Task: estimate the DFT-LDA result for Y$_{2}$MnZrS$_{6}$ (R3) (remark: doubtful: it includes the strain energy of another functional's geometry).
Answer: formation energy -1.78 eV/atom

Q: What does GGA-PBEsol give for Ba$_{6}$Bi$_{3}$N$_{2}$ (I4/mmm) (-2% uniaxial strain along [110])?
A: The density of states within about 0.4 eV of the Fermi level is 1.108 states/eV per atom, the energy relative to the unstrained cell is 1.907 meV/atom and the uniaxial stress, positive in tension is -0.913 GPa.

Q: What does r2SCAN+D3(BJ) give for ordered SnTe$_{0.25}$S$_{1.75}$ (P3m1) (remark: without LO-TO splitting)?
A: The highest zone-center phonon is 329 cm-1.

Q: What does GGA-PBEsol give for LaMn2SiGeC (P4mm)?
A: The formation energy is -0.49 eV/atom.

Task: estimate the MACE-MPA-0 (machine-learned potential) result for Eu$_{2}$In$_{6}$Cd (P$\bar{3}$m1).
Answer: formation energy -0.33 eV/atom

Q: What does MACE-MPA-0 (machine-learned potential) give for Al7Sb5As2 (R3m)?
A: The formation energy is -0.23 eV/atom.

Task: estimate the HSE03 result for In$_{2}$S$_{2}$Se (R$\bar{3}$m).
Answer: calculated band gap 1.03 eV

Q: What does HLE16 give for Cs2FeSe2 (Ibam)?
A: The magnetic moment is 0.80 μB/atom.

Task: estimate the r²SCAN result for ZrTaCSn (P3m1).
Answer: volume 16.8 Å³/atom

Task: estimate the DFT-LDA result for CrNi (P4/mmm) (on the lattice of CrPt).
Answer: magnetic moment 0.00 μB/atom

Task: estimate the vdW-DF2 result for Hf$_{2}$Pt$_{2}$Co$_{2}$ZnGa (P$\bar{4}$m2).
Answer: density of states within about 0.2 eV of the Fermi level 0.655 states/eV per atom, spin polarisation near the Fermi level -19.53 % and largest spin moment on one atom 0.998 μB

Task: estimate the RPA@PBEsol result for TiAg (I41/amd) (remark: doubtful: it includes the strain energy of another functional's geometry).
Answer: energy relative to the P4/mmm structure 56.78 meV/atom

Q: What does GGA-PBEsol give for Sc8AsPBi6 (Immm) (-0.5% biaxial strain in the (100) plane)?
A: The volume is 24.2 Å³/atom.

Q: What does r2SCAN+D3(BJ) give for khatyrkite (Al$_{2}$Cu) (-1.2% biaxial strain in the (100) plane)?
A: The density of states within about 0.2 eV of the Fermi level is 0.303 states/eV per atom, the energy relative to the unstrained cell is 3.033 meV/atom and the mean in-plane stress, positive in tension is -3.007 GPa.

Task: estimate the MACE-MPA-0 (machine-learned potential) result for Rh$_{8}$Au (I4/mmm).
Answer: volume 14.5 Å³/atom

Task: estimate the GGA-PBEsol result for SrCu$_{4}$Sn$_{2}$ (I4/mcm).
Answer: calculated band gap 0.00 eV

Task: estimate the rVV10 result for C4H8N2O2Se (P-1) (+3% uniaxial strain along [010]) (remark: doubtful: two programs disagree under rVV10).
Answer: hole mass (harmonic mean over directions) 2.739 m_e

Task: estimate the DFT-LDA result for BF2 (P42/mnm) (remark: doubtful: it includes the strain energy of another functional's geometry).
Answer: energy relative to the P21/c structure 1136 meV/atom

Task: estimate the r²SCAN result for InGa3P2Sb2 (Cmm2) (-3% uniaxial strain along [100]).
Answer: energy relative to the unstrained cell 7.788 meV/atom and uniaxial stress, positive in tension -3.225 GPa

Task: estimate the r²SCAN result for TiTaNb (P3m1).
Answer: calculated band gap 0.00 eV

Q: What does GGA-PBEsol give for Mg$_{6}$Te$_{5}$Se (C2/m) (remark: doubtful)?
A: The electron effective mass is 0.22 m_e.

Task: estimate the GGA-PBEsol result for Co$_{2}$Pt (Cm).
Answer: density of states within about 0.2 eV of the Fermi level 0.848 states/eV per atom, spin polarisation near the Fermi level -64.01 % and largest spin moment on one atom 1.855 μB

Q: What does HSE06+D3 give for β-oxygen (R$\bar{3}$m) (-1% biaxial strain in the (0001) plane)?
A: The magnetic moment is 1.00 μB/atom.

Q: What does r²SCAN give for LaCoAl6 (P4/mmm) (on the lattice of LaCoGa6)?
A: The mean distance to the nearest neighbour is 2.550 Å and the mean distance from the Al site to its 5 nearest neighbours is 2.546 Å.